A Ge substitutional on Ga (Ge<sub>Ga</sub>) in spinel zinc gallate in Fd-3m, no. 227 was studied in a hydrogen-like model (on r²SCAN's band mass) (remark: a hydrogen-like estimate), where its donor transition level below the conduction band minimum equals 0.03 eV and its distance of the deepest charge transition level from the closer band edge equals 0.03 eV.

A neutral N vacancy (V<sub>N</sub>) in Ge1 Hf3 N1 in Cmcm, no. 63 (N-rich) was studied in r2SCAN meta-GGA, where its defect formation enthalpy ΔH<sub>f</sub> equals 4.4 eV.

The (111) surface plane of C1 Mg1 Sc3 in Pm-3m, no. 221 was studied in r2SCAN meta-GGA, where its work function equals 3.8 eV.

Within r2SCAN meta-GGA, B1 Pr1 Ru2 in Pnma, no. 62 (remark: 4f levels left out) is found to have a calculated band gap of 0.0 eV.

BaWO4 in P21/c was studied in HSE06 hybrid DFT, where its calculated band gap equals 5.1 eV.

Within r2SCAN meta-GGA, the (201) surface plane of Lu3 Pd1 in Pnma, no. 62 (remark: perhaps lowered by a distortion) is found to have a γ<sub>surf</sub> of 1.2 J m-2.

PdAg24Sn7 in Imm2 was studied in r2SCAN meta-GGA, where its E<sub>f</sub> equals 0.0 eV atom⁻¹.

The (001) surface plane of Ru1 Ta2 in I4/mmm, no. 139 was studied in RPBE, where its E<sub>ads</sub> of CO (RPBE) equals -1.544 eV.

Within r²SCAN+rVV10, Al1 Ga10 Zn1 Zr4 in P4mm, no. 99 is found to have an elongation of the equilibrium crystal shape of 1, a Wulff shape flatness of 1.05, a Wulff-shape surface energy Σγ_hkl A<sub>hkl</sub>/ΣA_hkl of 1.53 J m-2, a nanoparticle formation energy (size 5 nm) of -0.318 eV atom⁻¹, a sphericity of the Wulff shape of 0.94 and an area fraction of {001} facets in the Wulff shape of 12 %.

Within HSE06 hybrid DFT, Hf1 O3 Sn1 in Pbam, no. 55 (remark: without LO-TO splitting) is found to have a highest Γ-point phonon frequency of 802 cm-1.

Within r2SCAN meta-GGA, the (100) surface plane of Nd3 Pd5 Sn5 in C2/m, no. 12 (remark: on the Nd side of (100), O next to Nd, H to Nd, Pd and Sn) is found to have an E<sub>ads</sub>(dissociated H<sub>2</sub>O, adjacent fragments, r2SCAN) of -1.33 eV.

NdGaSb2 in I-42d was studied in HSE06 hybrid DFT, where its theoretical density equals 7.15 g/cm^3 and its energy above the convex hull of competing phases equals 65 meV atom⁻¹. In experiments on NdGaSb2 (tetragonal, I41/amd), the density is 7.209 g/cm³ (single crystal, calculated from X-ray cell).

Within DFT (PBEsol), Hf2 Rh3 Sm1 in P4/mmm, no. 123 is found to have an E<sub>f</sub> of -0.8 eV atom⁻¹.

Within r2SCAN meta-GGA, a neutral Ba vacancy (V<sub>Ba</sub>) in Ag3 Ba2 In1 in Cm, no. 8 is found to have a net magnetic moment of the vacancy supercell relative to the pristine supercell of 0.00 μ_B.

Within HSE06 hybrid DFT, Ag2 Se2 Sn1 Te1 in Cmc2<sub>1</sub>, no. 36 is found to have a valence band complexity factor N<sub>v</sub>*K* from HSE06 of 0.9, a HSE06 hole effective mass along the lightest direction of 0.50 m0, a m<sub>h</sub>* in the heaviest direction (HSE06) of 1.41 m0, a minimum vertical separation between the two highest valence bands near the VBM (HSE06) of 0.06 eV, an assured p-type complexity factor at the HSE06 level of 0.9 and an assured hole DOS mass m<sub>dh</sub> calculated with the HSE06 hybrid functional of 0.62 m0.

Sc1 Si3 in Cmcm, no. 63 was studied in r2SCAN meta-GGA, where its E<sub>f</sub> equals -0.3 eV atom⁻¹.

Os3 Th7 in P6<sub>3</sub>mc, no. 186 was studied in r2SCAN meta-GGA, where its average volume per atom equals 28 Å³/atom.

Within r2SCAN meta-GGA, interstitial Be in Nb5Ge in Cmmm is found to have a Be-induced change in net cell magnetic moment (one atom added) of 0.00 μ_B.

In6S7 in P21/m was studied in r2SCAN meta-GGA, where its ε<sub>∞</sub> (r2SCAN) equals 9.11.

Within r2SCAN meta-GGA, the (100) surface plane of Bi3 I2 Na1 O4 in Amm2, no. 38 is found to have a γ<sub>surf</sub> of 0.6 J m-2.

Within r2SCAN meta-GGA, orthorhombic magnesium silicon nitride is found to have an average volume per atom of 11 Å³/atom.

Within revTPSS, Ca1 Ge1 Ni1 in P2<sub>1</sub>/c, no. 14 is found to have an average volume per atom of 19 Å³/atom.

Within r2SCAN meta-GGA, F11 Pa1 Sr2 in Ibam, no. 72 is found to have a net magnetization of 0.0 μB per atom.

Within r2SCAN meta-GGA, Sr8MgMn3Ge8O4S24 in I-4 (remark: the magnetic order is undecided) is found to have a net magnetization of 0.1 μB per atom.

The (0001) surface plane of As1 K2 in R-3m, no. 166 was studied in r²SCAN+rVV10, where its γ<sub>surf</sub> equals 0.3 J m-2.

The (0001) surface plane of manganese mononitride in R3m, no. 160 was studied in the study of adsorption in HSE06+D4 (starting from r²SCAN's structures), where its ΔE<sub>ads</sub> of H (HSE06-D4) equals -1.57 eV.

Within r2SCAN meta-GGA, the (01-11) surface of SrGe2 in P-3m1 is found to have a r2SCAN molecular adsorption energy of H<sub>2</sub> of -0.10 eV.

Within r²SCAN+rVV10, As2 Cu1 Ga3 Te2 in C2, no. 5 is found to have a theoretical density of 5.68 g/cm^3, an energy above the convex hull of competing phases of 42 meV atom⁻¹ and an energy of cohesion of 3.38 eV atom⁻¹.

Within r2SCAN meta-GGA, the (21-30) surface plane of B1 Hf5 Sn3 in P6<sub>3</sub>/mcm, no. 193 is found to have a γ<sub>surf</sub> of 1.6 J m-2.

Within r2SCAN meta-GGA, a neutral Se vacancy (V<sub>Se</sub>) in Bi1 Sc6 Se3 in P2<sub>1</sub>/m, no. 11 is found to have a net magnetic moment of the vacancy supercell relative to the pristine supercell of 2.59 μ_B.

inverse trirutile Cr<sub>2</sub>WO<sub>6</sub> in P4<sub>2</sub>/mnm, no. 136 was studied in HSE06 hybrid DFT, where its calculated lowest direct bandgap equals 3.15 eV, its theoretical density equals 6.87 g/cm^3 and its energy above the convex hull of competing phases equals 0 meV atom⁻¹. Experimentally, Cr2WO6 (P42/mnm) has a density of 6680 kg/m³.

Within r2SCAN meta-GGA, N3 Ti2 V2 Zn1 in P6<sub>3</sub>/mmc, no. 194 is found to have an average volume per atom of 11 Å³/atom.